{"formula": "triclinic Al23B50", "sg": "No. 2", "xc": "r2SCAN", "magnetization M [μB/atom]": 0.00}
{"formula": "hexagonal Pt6Ga5Sn", "sg": "No. 189", "xc": "PBEsol", "magnetization M [μB/atom]": 0.00}
{"formula": "tetragonal SrLa2Cu2O6", "sg": "No. 139", "xc": "r2SCAN", "magnetization M [μB/atom]": 0.00}
{"formula": "tetragonal NaNi7Bi", "sg": "No. 129", "xc": "r2SCAN+rVV10", "remark": "the magnetic order is undecided", "magnetization M [μB/atom]": 0.52}
{"formula": "orthorhombic Sc3SiB6", "sg": "No. 51", "xc": "r2SCAN", "magnetization M [μB/atom]": 0.00}
{"formula": "Sc4N3Br", "sg": "R-3m", "xc": "r2SCAN", "remark": "the magnetic order is undecided", "magnetization M [μB/atom]": 0.07}
{"formula": "cubic Hf4ReOs3", "sg": "No. 229", "xc": "BEEF-vdW", "magnetization M [μB/atom]": 0.00}
{"formula": "monoclinic Sc7In3S12", "sg": "No. 8", "xc": "r2SCAN+rVV10", "magnetization M [μB/atom]": 0.00}
{"formula": "monoclinic GdV3O6", "sg": "No. 12", "xc": "r2SCAN", "magnetization M [μB/atom]": 0.00}
{"formula": "monoclinic RbGaGe4Se10", "sg": "No. 7", "xc": "r2SCAN+rVV10", "magnetization M [μB/atom]": 0.00}
{"formula": "tetragonal AlZr2Se2", "sg": "No. 139", "xc": "r2SCAN+rVV10", "magnetization M [μB/atom]": 0.00}
{"formula": "trigonal Mg30Zn8ZrO40", "sg": "No. 143", "xc": "r2SCAN", "magnetization M [μB/atom]": 0.00}
{"formula": "orthorhombic Cd3B4O9", "sg": "No. 35", "xc": "HSE06", "magnetization M [μB/atom]": 0.00}
{"formula": "SrCa2Al2N4", "sg": "C2", "xc": "r2SCAN", "magnetization M [μB/atom]": 0.00}
{"formula": "tetragonal ThOTe", "sg": "No. 129", "xc": "r2SCAN+rVV10", "magnetization M [μB/atom]": 0.00}
{"formula": "cubic Hf3W3N", "sg": "No. 227", "xc": "r2SCAN", "magnetization M [μB/atom]": 0.00}
{"formula": "tetragonal RbTlCa2Re2O10", "sg": "No. 129", "xc": "r2SCAN", "magnetization M [μB/atom]": 0.00}
{"formula": "orthorhombic Tl2ZnO2", "sg": "No. 72", "xc": "r2SCAN", "magnetization M [μB/atom]": 0.00}
{"formula": "MnCo6Ni6B", "sg": "R-3", "xc": "r2SCAN", "magnetization M [μB/atom]": 1.25}
{"formula": "Lu2Sc2O4(OH)2Se", "sg": "R3m", "xc": "vdW-DF-cx", "magnetization M [μB/atom]": 0.00}
{"formula": "cubic Ba7Ta8O24", "sg": "No. 221", "xc": "r2SCAN", "magnetization M [μB/atom]": 0.00}
{"formula": "rhombohedral Th2GeC", "sg": "No. 166", "xc": "r2SCAN+rVV10", "magnetization M [μB/atom]": 0.00}
{"formula": "KGaO2", "sg": "I-42d", "xc": "r2SCAN+rVV10", "magnetization M [μB/atom]": 0.00}
{"formula": "orthorhombic BeAl2SiO6", "sg": "No. 64", "xc": "r2SCAN", "magnetization M [μB/atom]": 0.00}
{"formula": "monoclinic Mg4BeGa6Al4Te20", "sg": "No. 5", "xc": "r2SCAN", "magnetization M [μB/atom]": 0.00}
{"formula": "orthorhombic K2Ni3S4", "sg": "No. 69", "xc": "r2SCAN", "magnetization M [μB/atom]": 0.00}
{"formula": "trigonal Pd2Pt2Cu", "sg": "No. 164", "xc": "r2SCAN", "magnetization M [μB/atom]": 0.00}
{"formula": "Tl15Sr16AuBr32Cl16", "sg": "P2", "xc": "r2SCAN+rVV10", "magnetization M [μB/atom]": 0.00}
{"formula": "hexagonal BaNiP", "sg": "No. 194", "xc": "r2SCAN", "magnetization M [μB/atom]": 0.00}
{"formula": "rhombohedral In3Ga4O9(AsO4)", "sg": "No. 148", "xc": "r2SCAN+rVV10", "magnetization M [μB/atom]": 0.00}
{"formula": "SrSiP2", "sg": "P41212", "xc": "r2SCAN", "magnetization M [μB/atom]": 0.00}
{"formula": "tetragonal scheelite TlReO4", "xc": "HSE06", "magnetization M [μB/atom]": 0.00}